First-principles data

Formula; Space group; System; Functional; Remark; Result
reaction W(cyclo[CCHCHCHCH])(Cp)* → W(Cp)* + cyclo[CCHCHCHCH]* on W(110); -; -; harmonic transition-state theory on r2SCAN+rVV10//rev-vdW-DF2; the same calculation in rev-vdW-DF2 missed its lab check on barriers; "log₁₀ of the forward rate constant kf (s⁻¹) at 200 °C 2.1; log₁₀ of the forward rate constant kf (s⁻¹) at 300 °C 4.0; log₁₀ of the forward rate constant kf (s⁻¹) at 400 °C 5.4; log10(k_rev/s⁻¹) at 300 °C, per site at unit coverages 7.2"
amorphous InGaZnO4 surface at a coverage of 6.9 OH per nm²; -; "surface O atom (bonded to H and 2 Zn; accepting an H bond from O, donating an H bond to S; 0.7 Å below the adsorbate-free surface's top heavy atom) beside reacted H2S (split into SH (on Zn) and H (on O)), coverage = 0.86/nm2"; PBEsol ΔSCF on r2SCAN+rVV10 geometries; "its lab check passed, but had no case like this; one small patch, and a learned potential made the glass; the surface is metastable, as it has a lower form; other products may be lower"; "binding energy Eb of the oxygen 1s level with respect to the vacuum level of the surface without adsorbates (calibrated to one measured line) 536.30 eV; binding energy offset of the oxygen 1s photoemission peak from the substrate's own peak 1.66 eV"
the reaction CHCHCHC(CH)CHC* → CCHCHC(CH)CHC* + H* on Ru(0001); -; -; RPBE//rev-vdW-DF2; not checked against measurements; reaction energy with each species adsorbed separately -0.33 eV
OH-terminated amorphous SiO2 (4.1 OH/nm²); -; reaction OH* + CF3COOH → O2CCF3* + H2O (surface group's replacement), cell cross-section 1.45 nm² parallel to the surface; RPBE//r2SCAN+rVV10; "not checked against measurements; one patch of a glass that a learned potential made"; "forward reaction barrier from the adsorbed state 1.12 eV; relative energy of the transition state (zero = separated reactants) 1.03 eV; reverse barrier from the adsorbed products 0.97 eV"
zinc blende InSb; F-43m, cubic; silicon at an interstitial site (Si_i); r2SCAN+rVV10 with HSE06 band edges + a hydrogenic model with r2SCAN's band mass; "an unsure finite-size correction; a lower state may be missing; spin-orbit coupling matters here, and is left out; this method missed its lab check"; "(1+/2+) defect level above the top of the valence band 0.35 eV; (1+/2+) defect level below the bottom of the conduction band 0.01 eV; (0/1+) defect level above the top of the valence band 0.36 eV; donor ionization energy (0/1+) 0.00 eV"
dimerized Si(100)-(2×1) slab with one Si–NH2 and one Si–H bond per dimer (all Si–NH2 on the same side of the row); -; band of the scissor of NH2 bonded to Si (3 modes per cell) at the reacting site after the step N-H* + MoO2Cl2 → N-MoO2Cl* + HCl, cell covering 1.2 square nanometres; GGA-PBEsol; the product may have lower forms; intensity-weighted mean harmonic frequency 1496 cm⁻¹
Ba-substituted polar orthorhombic ZrO2 with Ba on 3.12% of cation sites and 1.56% of the O sites vacant to compensate it; -; +1% biaxial strain relative to the polar phase's (001) plane, lowest-energy orientation for this phase, one Zr31BaO63 SQS cell; r2SCAN+rVV10; not checked against measurements; film energy relative to the polar orthorhombic phase (Pca2_1) film -5.5 meV per formula unit
180° domain wall on the (21-30) plane in wurtzite BeO; -; kinked IDB*, kink spacing 2½ cells, migrating by kink motion, +2% biaxial strain perpendicular to the polar axis; HSE06 on r2SCAN+rVV10 geometries; not checked against measurements; "domain wall energy per unit area 212.9 mJ/m²; Peierls barrier of the domain wall per unit area 175.9 mJ/m²"
reaction MoCp2* → Mo(Cp)* + (Cp)* on Si-terminated tetragonal MoSi2(112); -; -; r2SCAN+rVV10//rev-vdW-DF2; "the same calculation in rev-vdW-DF2 missed its lab check; the saddle is mainly another motion than the bond's breaking"; intrinsic activation energy of the surface step, from the adsorbed reactant 0.41 eV
5-atom Ni nanocluster on the hydroxylated α-Al2O3(0001) surface carrying 15.3 bridging OH per nm²; -; no reaction with the surface; r2SCAN+rVV10; "this method missed its lab check; may include a change of the surface itself; a much lower form may have been missed; the flat form isn't level"; energy of the heaped or upright form less the flat-lying form -1.79 eV
gas-phase reaction W(nPr)Cl5 → WCl5 + nPr; -; -; r2SCAN-D4//PBE0-D3(BJ); spin-orbit coupling is treated only roughly; DH_298 (bond dissociation enthalpy) 89.9 kJ mol⁻¹
Ru(Me-amd)2(CO) adsorbed on Ru/Si-terminated CsCl-type RuSi(110); -; Me-amd: N,N'-dimethylacetamidinate; optB88-vdW//rev-vdW-DF2; the same calculation in rev-vdW-DF2 missed its lab check; energy of formation from Ru(s), CH4(g), NH3(g), H2O(g) and H2(g) 8.00 eV
isolated neutral Y–I atom pair; -; lowest electronic state found, unrestricted calculation; scalar-relativistic r2SCAN; -; "net number of unpaired electrons at 0.35 Å 2; net number of unpaired electrons at 0.4 Å 0.00; net number of unpaired electrons at 0.45 Å 0.00; net number of unpaired electrons at 0.5 Å 4; net number of unpaired electrons at 0.6 Å 0.00; net number of unpaired electrons at 0.7 Å 0.00"
abstraction reaction GaF3 + H → GaF2 + HF in the gas phase; -; -; PW6B95-D3(BJ)//ωB97X-D3(BJ); -; enthalpy of reaction at 298 K -58.3 kJ mol⁻¹
entrance-channel complex of the gas-phase WF6 + H → WF5 + HF abstraction; -; multiplicity = 2; ωB97X-D3(BJ); -; "W-F internuclear distance for the bond broken in going from reactants to products 1.84 Å; W-F Mayer bond order (bond broken by the reaction) 1.09; d(H–F) for the bond formed by the reaction 3.45 Å; Mayer bond index of the H-F bond that the reaction creates 0.00"
gaseous SiO2; -; name: silicon dioxide; CCSD(T)//ωB97X-D3(BJ); not checked against measurements; "electron affinity (vertical) 1.44 eV; adiabatic electron affinity Eea 2.00 eV; anion VDE 2.70 eV"
HfN; Fm-3m, cubic; F bound to the Hf vacancy, F coordinated by 3 Hf and 4 N, vacancy formation energy included, F from HF releasing H2, removed Hf referenced to elemental Hf; r2SCAN meta-GGA; not checked against measurements; "solution energy without ZPE correction 2.64 eV; zero-point-corrected energy of solution ΔE_sol 2.60 eV"
HF-mediated Ge–Si bond scission in the SiGe model cluster Ge(OH)2F-SiH3 in water; -; 3 additional explicit H₂O, etchant at 1 mol L⁻¹, associative reaction path; PBE0-D3(BJ)/SMD//B3LYP-D4; "this method missed its lab check; the change with temperature is unreliable; ωB97M-V's barriers for Ge and SiGe are far above those from measured etch rates"; log10 k (Eyring, per bond, k in s⁻¹, 80 °C, 1 M etchant) -16.4
amorphous In-Ga-Zn oxide (In:Ga:Zn = 3:1:2); -; "O atom (bonded to 2 In and 1 Ga; 3.12 Å from the defect) at an O vacancy holding one H (charge -1; as H on metal; the missing O was bonded to 3 In; nearest metals In at 1.5 Å, In at 2.2 Å, Ga at 2.5 Å, In at 2.7 Å and In at 3.5 Å)"; HSE06 on r2SCAN geometries; "such values missed their lab check; a learned potential made the glass; it may ionize in a larger cell; metals trap two of the electrons, and in HSE06 such forms are almost never as stable as charge +1; includes a lasting rearrangement of the glass"; oxygen-17 quadrupolar coupling C_Q 6.20 MHz
reaction Ru(CH3NC(CH3)NCH2)(Me-amd)(CO)2* → Ru(Me-amd)(CO)2* + CH3NC(CH3)NCH2* on Al-terminated RuAl(100); -; Me-amd: N,N'-dimethylacetamidinate; r2SCAN+rVV10//rev-vdW-DF2; the same calculation in rev-vdW-DF2 missed its lab check; intrinsic activation energy of the surface step, from the adsorbed reactant 0.21 eV
β-Si3N4(0001) surface with 6.0 NH2 and 6.0 NH groups per nm²; -; "C atom (in C8H8O2Ru; bonded to 2 H and 2 C; one of 2 alike) of the adsorbed product of the step Ru(chd)(CO)3 → Ru(chd)(CO)2* + CO (chd = 1,3-cyclohexadiene), coverage = 0.67/nm2"; r2SCAN ΔSCF on r2SCAN+rVV10 geometries; "its lab check passed, but had no case like this; the product may have lower forms"; binding energy Eb of the carbon 1s level with respect to the vacuum level of the surface without adsorbates (calibrated to one measured line) 288.71 eV
surface reaction Si2H6_ads → SiH3SiH2_ads + H_ads on Mo(110) with 7.1 × 10¹⁴ cm⁻² of preadsorbed F; -; 1.12 nm² of surface per periodic cell; harmonic transition-state theory on optB88-vdW//rev-vdW-DF2; "the same calculation in rev-vdW-DF2 missed its lab check on clean surfaces' barriers; the layer rearranges into a higher form than its reference, and a lower one may exist; an adsorbate has partly split; an adsorbed state may be short-lived; it may split as it lands; the barrier may be far too high, as the path may not begin at the reactant's lowest pose"; "log₁₀ of the forward rate constant kf (s⁻¹) at 200 °C 10.2; log₁₀ of the forward rate constant kf (s⁻¹) at 300 °C 10.9; log₁₀ of the forward rate constant kf (s⁻¹) at 400 °C 11.4"
the aqueous cleavage of the Si-C bond of SiF3-CH3 (a cluster model of a low-k organosilicate) by H3PO4; -; 3 further explicit waters, etchant at 1 mol/L, associative path; ωB97M-V/C-PCM//B3LYP-D4; this method missed its lab check; "Gibbs free energy of the reactant complex relative to the separated reactants at 25 °C 37.3 kJ mol⁻¹; activation free energy from the separated reactants to the first transition state (Si–O bond formation) at 25 °C 40.5 kJ mol⁻¹; G_rel of the intermediate (adduct, 25 °C, separated reactants as reference) 48.6 kJ mol⁻¹; Gibbs energy of the second transition state relative to the separated reactants (Si-O forms, Si-C breaks and H transfer, 25 °C) 162.8 kJ/mol; free energy of the product complex with respect to the isolated reactants at 25 °C -37.8 kJ mol⁻¹"
Cu; Fm-3m, cubic; cleavage along a (111) plane doped with S at Cu sites, sulfur sheet concentration 4.52/nm², equivalent to 1 in every 4 primitive planar cells, neutral supercell, split at an interlayer distance of 2.06 Å; PBEsol on rescaled r2SCAN geometries; the same calculation in r2SCAN missed its lab check; "change in relaxed cleavage energy per sulfur atom (energy of segregation from the crystal to the cleaved surface, negative means embrittlement) -1.33 eV; relative change in relaxed W_sep vs. the pure crystal -29.4 %"
gas-phase reaction Ge(SiMe3)4 → Ge(SiMe3)3 + SiMe3; -; -; r2SCAN-D4//PBE0-D3(BJ); -; DH_298 (bond dissociation enthalpy) 287.2 kJ mol⁻¹
the aqueous oxidation of the Ge-Ge bond of Ge(OH)3-GeH3 (a cluster model of germanium) by HO2⁻; -; 3 further explicit waters, etchant at 1 mol/L, multistep oxidation; r2SCAN-D4/SMD//B3LYP-D4; this method missed its lab check; "Gibbs free energy of the reactant complex relative to the separated reactants at 25 °C -0.2 kJ mol⁻¹; activation free energy from the separated reactants to the first transition state (Ge–O bond formation) at 25 °C 20.0 kJ mol⁻¹; G_rel of the intermediate (adduct, 25 °C, separated reactants as reference) -1.0 kJ mol⁻¹; Gibbs free energy change from the free reactants to the second transition state (Ge–O bond forms as the Ge–Ge and O–O bonds break, with 2 hydrogen transfers) at 25 °C 22.9 kJ mol⁻¹; free energy of the product complex with respect to the isolated reactants at 25 °C -366.0 kJ mol⁻¹"
a-In-Ga-O (In:Ga = 1:1) containing an H_i defect; -; q = +1, hydroxyl site: O coordinated by In (2.18 Å), In (2.19 Å), next O 1.78 Å away from H; r2SCAN meta-GGA; "a learned potential made the glass; this method's wavenumbers just missed their lab check"; "O-H stretching frequency in the harmonic approximation 3425 cm⁻¹; d_O-H 0.981 Å; QB(H) 0.62 e"
the aqueous cleavage of the Ge-Si bond of Ge(SiH3)(OH)2-SiH3 (a cluster model of SiGe) by water; -; 3 further explicit waters, in pure water, associative path; ωB97M-V/SMD//B3LYP-D4; this method missed its lab check; "E_elec(RC) rel. to isolated reactants -41.1 kJ mol⁻¹; ΔE_elec of TS1 (Ge–O formation, 2 H transfers) vs. separated reactants 52.6 kJ mol⁻¹; electronic energy of adduct IM1 with respect to the separated reactants 46.3 kJ mol⁻¹; ΔE_elec of the Ge–Si bond-breaking transition state TS2 vs. separated reactants 109.7 kJ mol⁻¹; electronic energy change from the isolated reactants to the second intermediate (bond cleaved, center bearing a new group) 105.5 kJ mol⁻¹; electronic energy of TS3 (2 H transfers) relative to the separated reactants 116.9 kJ mol⁻¹"
amorphous SiO2 containing one OH for every six silicon atoms (simulated as Si36O75H6); -; reaction Si-OH + H2 → Si-H + H2O of one molecule with one Si-OH bond, at a representative 1.62 Å Si–O bond, with the attacked Si coordinated by 4 O, and the leaving O by 1 H and 1 Si at 116° to that bond; r2SCAN+rVV10; "barely checked against measurements; the glass is a bond-switching model; probably about 0.2 eV too low, to judge by coupled cluster on molecules"; "ΔE‡ (relative to the separated gas molecule and glass) 2.26 eV; transition-state energy above the molecule's lowest state beside the bond 2.14 eV"
HCO adsorbate on the N/Ti-terminated TiN(100) facet; -; -; optB88-vdW//rev-vdW-DF2; the same calculation in rev-vdW-DF2 missed its lab check; reaction energy to form it from the gases CH4, H2O and H2 1.73 eV
the gas-phase reaction Ta(CH3O)5 → Ta(CH3O)3(HCHO) + CH3OH; -; -; ωB97M(2)//PBE0-D3(BJ); not checked against measurements; reaction enthalpy at 298 K 185.1 kJ mol⁻¹
isolated neutral Si–Hf atom pair; -; lowest-energy electronic solution found, head-on encounter, energy as ECM; scalar-relativistic PBE0; not checked against measurements; "closest-approach distance at 300 eV 0.790 Å; closest-approach distance at 1000 eV 0.558 Å; closest-approach distance at 3000 eV 0.3892 Å"